PdVTe4 [Cm, monoclinic] was studied in DFT (PBEsol), where its net magnetic moment μ equals 0.0 Bohr magnetons per atom.

A neutral La interstitial in La4Rh3 [I-43d] (28-atom cell, Rh-rich) was studied in r²SCAN+SOC (remark: doubtful: it includes the strain energy of another functional's geometry), where its formation enthalpy equals 3.4 eV.

A neutral missing O atom (VO) (next to 2 B) in stillwellite-type SrBPO5 (24-atom cell, from the pure elements) was studied in mBEEF (remark: doubtful: it includes the strain energy of another functional's geometry), where its formation enthalpy equals 6.6 eV.

Within HSE06 hybrid DFT, BaSr5S2Te2Se2 [Pm] (remark: doubtful: it includes the strain energy of another functional's geometry) is found to have an excess enthalpy over a mechanical mixture of P2/m Ba3STeSe and P2/m Sr3STeSe of 9.416 meV/atom.

Within MACE-MPA-0 (machine-learned potential), PtRbCsC2 [P3m1, trigonal] is found to have a formation enthalpy of -0.1 eV per atom.

Within DFT (PBEsol), a neutral Zn-on-Cd antisite defect (ZnCd) (next to 4 Se) in ZnCdSSe [P3m1, trigonal] (48-atom cell, from the pure elements) is found to have a formation enthalpy of -0.4 eV.

The (10-10) surface of Ca3Pd2In3Ge [P-62m] (13.1 Å film) was studied in HSE06 hybrid DFT, where its calculated band gap Eg equals 0.0 eV.

Neutral interstitial F (F_i) in GaNa3F6 [R-3, rhombohedral] (30-atom cell) was studied in DFT-LDA, where its net μ_spin per cell equals 1 μB and its largest local magnetic moment (spin contribution) equals 0.508 μB.